- LaAgRb₂Cl₆ (Fm-3m): PET-MAD-S 1.6 (machine-learned potential) volume 32.4 Å³/atom